Calculated properties

Q: What does HSE06 on r2SCAN geometries give for an O atom (bonded to 4 Zn; 3.56 Å from the defect) at interstitial H (charge -1; as a hydroxyl; nearest metals Zn at 2.4 Å, Zn at 2.4 Å, Ga at 2.5 Å, Zn at 2.9 Å and Zn at 3.1 Å) in amorphous gallium zinc oxide with an atomic Ga:Zn ratio of 1:2 (remark: such values missed their lab check; a learned potential made the glass; metals trap two of the electrons, and in HSE06 such forms are almost never as stable as charge +1; includes a lasting rearrangement of the glass)?
A: The electric quadrupole coupling constant C_Q of the O-17 nucleus is 2.53 MHz.

Q: What does LAK on r2SCAN geometries give for an O atom (bonded to 3 In and 1 Ga at 1.87 to 2.56 Å) in amorphous In-Ga-Zn-O (In:Ga:Zn = 10:1:1) (pristine, quenched model 6) (remark: such values missed their lab check; a learned potential made the glass)?
A: The electric quadrupole coupling constant C_Q of the O-17 nucleus is 3.15 MHz.

Q: What does DFT (r2SCAN) give for an O atom (bonded to 2 Ga and 1 Zn; 3.24 Å from the defect) at an O vacancy holding one H (charge -1; as H on metal; the missing O was bonded to 3 Ga; nearest metals Ga at 1.6 Å, Ga at 2.1 Å, Ga at 2.2 Å, Zn at 3.2 Å and Ga at 3.6 Å) in amorphous gallium zinc oxide with an atomic Ga:Zn ratio of 5:1 (remark: such values missed their lab check; a learned potential made the glass; metals trap two of the electrons)?
A: The electric quadrupole coupling constant C_Q of the O-17 nucleus is 5.93 MHz and the asymmetry parameter η of the electric field gradient tensor is 0.45.

Task: estimate the HSE06 on r2SCAN geometries result for an O atom (bonded to 4 In; 3.96 Å from the defect) at an O vacancy (charge 0; the missing O was bonded to 3 In; nearest metals In at 1.6 Å, In at 2.0 Å, In at 2.4 Å, Zn at 3.1 Å and In at 3.5 Å) in amorphous indium zinc oxide with an atomic In:Zn ratio of 2:1 (remark: such values missed their lab check; a learned potential made the glass).
Answer: electric quadrupole coupling constant C_Q of the O-17 nucleus -2.69 MHz

Q: What does r2SCAN with semicore states give for an O atom (bonded to 3 Ga at 1.84 to 1.94 Å) in amorphous indium gallium oxide with an atomic In:Ga ratio of 1:1 (pristine, quenched model 5) (remark: such values missed their lab check; a learned potential made the glass)?
A: The electric quadrupole coupling constant C_Q of the O-17 nucleus is 5.91 MHz.

Task: estimate the LAK on r2SCAN geometries result for an O atom (bonded to 3 In and 1 Zn; 3.21 Å from the defect) at an O vacancy holding one H (charge -1; as H on metal; the missing O was bonded to 2 In, 1 Ga and 1 Zn; nearest metals In at 2.0 Å, In at 2.2 Å, Zn at 2.5 Å, Ga at 3.0 Å and Zn at 3.1 Å) in amorphous In-Ga-Zn-O (In:Ga:Zn = 2:1:3) (remark: such values missed their lab check; a learned potential made the glass; metals trap two of the electrons, and in HSE06 such forms are almost never as stable as charge +1).
Answer: electric quadrupole coupling constant C_Q of the O-17 nucleus 2.56 MHz

Task: estimate the LAK on r2SCAN geometries result for an O atom (of a hydroxyl; neighbours In at 2.22 Å (which has 5 O), In at 2.26 Å (5 O), In at 2.27 Å (6 O); H at 1.002 Å; 1.0 Å from the defect) at interstitial H (charge +1; as a hydroxyl; nearest metals In at 2.5 Å, In at 2.6 Å, In at 2.7 Å, In at 2.8 Å and Zn at 2.9 Å) in amorphous indium zinc oxide with an atomic In:Zn ratio of 5:1 (remark: such values missed their lab check; a learned potential made the glass).
Answer: electric quadrupole coupling constant C_Q of the O-17 nucleus -4.40 MHz and asymmetry parameter η of the electric field gradient tensor 0.62

Task: estimate the LAK on r2SCAN geometries result for an O atom (bonded to 2 In, 1 Ga and 1 Zn; 2.27 Å from the defect) at an O vacancy with one H 2.3 Å away (charge -1; as H on metal; the missing O was bonded to 1 In, 2 Ga and 1 Zn; the metals nearest to the vacant site are Ga at 1.6 Å, In at 1.7 Å, Ga at 2.5 Å, Zn at 2.6 Å and In at 3.7 Å) in amorphous In-Ga-Zn-O (In:Ga:Zn = 1:2:1) (remark: such values missed their lab check; a learned potential made the glass; metals trap two of the electrons, and in HSE06 such forms are almost never as stable as charge +1).
Answer: electric quadrupole coupling constant C_Q of the O-17 nucleus -3.56 MHz

Task: estimate the HSE06 on r2SCAN geometries result for an O atom (bonded to 3 In; to 4 In without the defect; 2.58 Å from the defect) at an O vacancy with one H 3.2 Å away (charge -1; as H on metal; the missing O was bonded to 3 In and 1 Ga; the metals nearest to the vacant site are Zn at 1.4 Å, In at 1.8 Å, In at 2.3 Å, Ga at 3.0 Å and Ga at 3.5 Å) in InGaZnO<sub>4</sub> (amorphous, low density, 5.53 g/cm³) (remark: such values missed their lab check; a learned potential made the glass; metals trap two of the electrons, and in HSE06 such forms are almost never as stable as charge +1; includes a lasting rearrangement of the glass).
Answer: electric quadrupole coupling constant C_Q of the O-17 nucleus 5.35 MHz

Q: What does LAK on r2SCAN geometries give for an O atom (bonded to 3 Ga; 2.66 Å from the defect) at an O vacancy holding two H (charge +2; as one H on metal and a hydroxyl; the missing O was bonded to 2 In and 2 Ga; nearest metals Ga at 1.8 Å, Ga at 1.9 Å, In at 2.7 Å, In at 3.2 Å and Ga at 3.5 Å) in amorphous indium gallium oxide with an atomic In:Ga ratio of 2:1 (remark: such values missed their lab check; a learned potential made the glass; includes a lasting rearrangement of the glass)?
A: The electric quadrupole coupling constant C_Q of the O-17 nucleus is 5.10 MHz.

Q: What does DFT (r2SCAN) give for an O atom (bonded to 2 Ga and 1 Zn; 3.58 Å from the defect) at interstitial H (charge +1; as a hydroxyl; nearest metals Ga at 2.4 Å, Ga at 2.6 Å, Zn at 2.6 Å, Ga at 2.6 Å and Zn at 3.2 Å) in amorphous gallium zinc oxide with an atomic Ga:Zn ratio of 2:1 (remark: such values missed their lab check; a learned potential made the glass)?
A: The electric quadrupole coupling constant C_Q of the O-17 nucleus is 5.11 MHz and the asymmetry parameter η of the electric field gradient tensor is 0.56.

Task: estimate the LAK on r2SCAN geometries result for an O atom (bonded to 1 In, 2 Ga and 1 Zn; 2.39 Å from the defect) at an O vacancy holding one H (charge +1; as H on metal; the missing O was bonded to 1 In and 2 Ga; nearest metals Ga at 1.8 Å, In at 2.2 Å, Ga at 2.5 Å, Ga at 3.4 Å and Ga at 3.8 Å) in amorphous In-Ga-Zn-O (In:Ga:Zn = 2:3:1) (remark: such values missed their lab check; a learned potential made the glass).
Answer: electric quadrupole coupling constant C_Q of the O-17 nucleus -1.79 MHz

Task: estimate the DFT (r2SCAN) result for an O atom (bonded to 1 In and 2 Ga; 2.90 Å from the defect) at an O vacancy holding one H (charge +1; as H on metal; the missing O was bonded to 1 In and 2 Ga; nearest metals Ga at 1.8 Å, In at 2.3 Å, Ga at 3.0 Å, Ga at 3.6 Å and Ga at 3.7 Å) in amorphous In-Ga oxide (In:Ga = 1:5) (remark: such values missed their lab check; a learned potential made the glass; includes a lasting rearrangement of the glass; the sign means little, as η is near 1).
Answer: electric quadrupole coupling constant C_Q of the O-17 nucleus -4.77 MHz and asymmetry parameter η of the electric field gradient tensor 0.98

Task: estimate the HSE06 on r2SCAN geometries result for an O atom (bonded to 3 Ga; 3.47 Å from the defect) at an O vacancy holding one H (charge +1; as H on metal; the missing O was bonded to 1 In and 3 Ga; nearest metals Ga at 1.9 Å, Ga at 1.9 Å, Ga at 2.4 Å, In at 2.7 Å and Ga at 3.2 Å) in amorphous indium gallium oxide with an atomic In:Ga ratio of 1:2 (remark: such values missed their lab check; a learned potential made the glass).
Answer: electric quadrupole coupling constant C_Q of the O-17 nucleus 6.32 MHz

Task: estimate the r2SCAN with semicore states result for an O atom (bonded to 3 Ga at 1.85 to 1.89 Å) (the higher in coupling of 2 such) in amorphous Ga2O3 (defect-free, quenched sample 8) (remark: such values missed their lab check; a learned potential made the glass).
Answer: electric quadrupole coupling constant C_Q of the O-17 nucleus 6.41 MHz

Q: What does HSE06 on r2SCAN geometries give for an O atom (of a hydroxyl; neighbours Zn at 2.11 Å (which has 5 O), Zn at 2.13 Å (4 O), In at 2.32 Å (5 O); H at 0.989 Å; 0.99 Å from the defect) at interstitial H (charge +1; as a hydroxyl; nearest metals Zn at 2.4 Å, Zn at 2.5 Å, Zn at 2.6 Å, In at 2.7 Å and Zn at 3.0 Å) in amorphous indium zinc oxide with an atomic In:Zn ratio of 1:2 (remark: such values missed their lab check; a learned potential made the glass)?
A: The electric quadrupole coupling constant C_Q of the O-17 nucleus is -4.56 MHz and the asymmetry parameter η of the electric field gradient tensor is 0.77.

Q: What does HSE06 on r2SCAN geometries give for an O atom (bonded to 1 Ga and 3 Zn; 2.48 Å from the defect) at interstitial H (charge -1; as H on metal; nearest metals Zn at 1.5 Å, Zn at 2.0 Å, Zn at 2.7 Å, Zn at 2.8 Å and Zn at 3.0 Å) in amorphous Ga-Zn oxide (Ga:Zn = 1:5) (remark: such values missed their lab check; a learned potential made the glass; usually not the lowest form at this charge)?
A: The electric quadrupole coupling constant C_Q of the O-17 nucleus is 1.00 MHz.

Q: What does LAK on r2SCAN geometries give for an O atom (of a hydroxyl; neighbours Zn at 2.04 Å (which has 4 O), Ga at 2.15 Å (5 O), In at 2.31 Å (5 O); H at 0.967 Å; 0.97 Å from the defect) at interstitial H (charge -1; as a hydroxyl; nearest metals Zn at 2.5 Å, Zn at 2.6 Å, Ga at 2.7 Å, In at 2.7 Å and In at 2.8 Å) in amorphous In-Ga-Zn oxide (In:Ga:Zn = 5:1:6) (remark: such values missed their lab check; a learned potential made the glass; it may ionize in a larger cell; metals trap two of the electrons, and in HSE06 such forms are almost never as stable as charge +1; includes a lasting rearrangement of the glass)?
A: The electric quadrupole coupling constant C_Q of the O-17 nucleus is -6.92 MHz and the asymmetry parameter η of the electric field gradient tensor is 0.37.

Task: estimate the DFT (r2SCAN) result for an O atom (bonded to 1 Ga and 3 Zn; 3.65 Å from the defect) at an O vacancy with one H 2.2 Å away (charge -1; as H on metal; the missing O was bonded to 1 Ga and 3 Zn; the metals nearest to the vacant site are Zn at 1.5 Å, Zn at 1.9 Å, Zn at 2.1 Å, Ga at 2.3 Å and Ga at 3.4 Å) in amorphous gallium zinc oxide with an atomic Ga:Zn ratio of 1:1 (remark: such values missed their lab check; a learned potential made the glass; the structure isn't a minimum in HSE06; metals trap two of the electrons).
Answer: electric quadrupole coupling constant C_Q of the O-17 nucleus 3.06 MHz and asymmetry parameter η of the electric field gradient tensor 0.86

Q: What does r2SCAN with semicore states give for an O atom (bonded to 1 In and 3 Zn at 1.99 to 2.26 Å) in amorphous indium zinc oxide with an atomic In:Zn ratio of 1:1 (pristine, quenched model 6) (remark: such values missed their lab check; a learned potential made the glass)?
A: The electric quadrupole coupling constant C_Q of the O-17 nucleus is 4.08 MHz.

Task: estimate the DFT (r2SCAN) result for an O atom (bonded to 4 Zn; 2.92 Å from the defect) at an O vacancy holding one H (charge -1; as H on metal; the missing O was bonded to 4 Zn; nearest metals Zn at 1.7 Å, Zn at 1.8 Å, Zn at 1.9 Å, Zn at 2.1 Å and Zn at 3.2 Å) in amorphous indium zinc oxide with an atomic In:Zn ratio of 1:5 (remark: such values missed their lab check; a learned potential made the glass; it may ionize in a larger cell; metals trap two of the electrons, and in HSE06 such forms are almost never as stable as charge +1).
Answer: electric quadrupole coupling constant C_Q of the O-17 nucleus -1.40 MHz and asymmetry parameter η of the electric field gradient tensor 0.79

Q: What does LAK on r2SCAN geometries give for an O atom (bonded to 3 Ga; 3.93 Å from the defect) at interstitial H (charge -1; as a hydroxyl; nearest metals Ga at 2.5 Å, Zn at 2.5 Å, Ga at 2.5 Å, Ga at 2.5 Å and Ga at 2.7 Å) in amorphous In-Ga-Zn-O (In:Ga:Zn = 1:4:1) (remark: such values missed their lab check; a learned potential made the glass; metals trap two of the electrons, and in HSE06 such forms are almost never as stable as charge +1; includes a lasting rearrangement of the glass)?
A: The electric quadrupole coupling constant C_Q of the O-17 nucleus is 4.90 MHz.

Task: estimate the r2SCAN with semicore states result for an O atom (bonded to 3 In and 1 Zn at 2.07 to 2.45 Å) in amorphous indium zinc oxide with an atomic In:Zn ratio of 1:3 (pristine, quenched model 7) (remark: such values missed their lab check; a learned potential made the glass).
Answer: electric quadrupole coupling constant C_Q of the O-17 nucleus 4.16 MHz

Task: estimate the LAK on r2SCAN geometries result for an O atom (bonded to 2 In and 1 Ga; 1.89 Å from the defect) at interstitial H (charge -1; as a hydroxyl; nearest metals Zn at 2.4 Å, In at 2.6 Å, Ga at 2.6 Å, In at 2.7 Å and In at 2.9 Å) in amorphous In-Ga-Zn-O (In:Ga:Zn = 3:1:1) (remark: such values missed their lab check; a learned potential made the glass; metals trap two of the electrons, and in HSE06 such forms are almost never as stable as charge +1; includes a lasting rearrangement of the glass).
Answer: electric quadrupole coupling constant C_Q of the O-17 nucleus 5.28 MHz